orthorhombic Li2BrCl [Imma]
functional: revPBE+D3(BJ)
remark: doubtful: it includes the strain energy of another functional's geometry
heat of formation: -1.9 eV atom⁻¹

GaInSSe, nanosheet, uniaxially strained in-plane by +4.8%, normal to a shortest lattice vector
functional: r2SCAN meta-GGA
remark: doubtful
E_vac − E_CBM: 4.8 eV

perovskite NiKF3
functional: r2SCAN meta-GGA
volume: 13 Å3/atom

tetragonal Al2PAs [P-4m2], uniaxially strained by +2% along [110]
functional: GGA-PBEsol
strain energy E_s: 2.100 meV/atom
longitudinal stress in uniaxial tension (+) or compression (−): 1.619 GPa

Sb2O5 [P21/c], +1.6% biaxial strain in the (100) plane
functional: r2SCAN meta-GGA
remark: doubtful
harmonic average of the effective mass of holes over crystal directions: 1.172 mₑ

orthorhombic Cu6TaTi [Pmm2]
functional: EAM (force field)
remark: doubtful: it relaxed to a cell whose proportions differ from the given one's by over 8%
wavenumber of the lowest-lying optical phonon at the Brillouin zone centre (negative if imaginary): 90.18 cm-1

cubic Pb3SnS4 [Pm-3m]
functional: GGA-PBEsol
heat of formation: -0.5 eV atom⁻¹

orthorhombic TiZrPb2O6 [Pmm2]
functional: MACE-MPA-0 (machine-learned potential)
remark: doubtful: it relaxed to a cell whose proportions differ from the given one's by over 8%; without LO-TO splitting
highest phonon wavenumber at q = 0 (without LO–TO splitting): 739 cm-1

orthorhombic PbGe7 [Pmm2]
functional: GFN1-xTB (tight binding)
remark: without LO-TO splitting
highest phonon wavenumber at q = 0 (without LO–TO splitting): 223 cm-1

In3NAs2 [I-4m2]
functional: GGA-PBE
volume: 24 Å3/atom

cubic K2GeBr6 [Fm-3m]
functional: PET-OMat-S (machine-learned potential)
bulk modulus B: 12 GPa

trigonal Mg2SSe [P3m1]
functional: PBE+D3(BJ)
wavenumber of the lowest-lying optical phonon at the Brillouin zone centre (negative if imaginary): 57.86 cm-1

tetragonal MoHfSe4 [P4/mmm]
functional: GGA-PBE
average DOS within approximately ±0.2 eV of the Fermi level: 0.443 states/eV per atom
spin polarisation of the electronic states near the Fermi level: -11.53 %
largest single-site spin moment (m_max): 1.713 μ_B

orthorhombic NiMnF4 [Cmmm], +2% (001) biaxial strain
functional: revPBE
net spin moment: 0.5 μ_B/atom

NaIO2H2 [Cmcm]
functional: vdW-DF2
volume: 15 Å3/atom

orthorhombic NiPdSi2 [Pmn2_1], -4.5% strain along [010], no Poisson relaxation
functional: GGA-PBE
mean nearest-neighbor separation: 2.332 Å
distance from nickel to the closest atom in its first coordination shell: 2.343 Å
longest Ni bond length in the first coordination shell: 2.806 Å

TiSSe [P3m1]
functional: DFT-LDA
remark: doubtful: it includes the strain energy of another functional's geometry
heat of formation: -1.4 eV atom⁻¹

monoclinic Ti2SrBaO6 [Pm], uniaxially strained by +3% along [100]
functional: LDA+U
remark: doubtful
harmonic average of the effective mass of holes over crystal directions: 1.211 mₑ

trigonal Pb5Ge2Si5 [P3m1]
functional: GGA-PBEsol
average DOS within approximately ±0.4 eV of the Fermi level: 0.334 states/eV per atom

BiCu3S3 [R-3], -0.8% biaxial strain in the (0001) plane
functional: PET-OMAD-S+D3(BJ) (machine-learned potential)
strain energy E_s: 0.873 meV/atom
half-trace of the in-plane stress tensor (compression negative): -0.997 GPa

tetragonal Cu2Sc [I4/mmm], +0.8% (001) biaxial strain
functional: GGA-PBE
volume: 15 Å3/atom

orthorhombic SnGeSi4 [C222]
functional: DFT-LDA
remark: doubtful: it includes the strain energy of another functional's geometry
heat of formation: 0.1 eV atom⁻¹

rhombohedral NiCoSi4 [R-3m], +3% (0001) biaxial strain
functional: vdW-DF-cx
volume: 14 Å3/atom

2H-ZnS, -2.4% (0001) biaxial strain
functional: revPBE
strain energy E_s: 10.39 meV/atom
half-trace of the in-plane stress tensor (compression negative): -3.355 GPa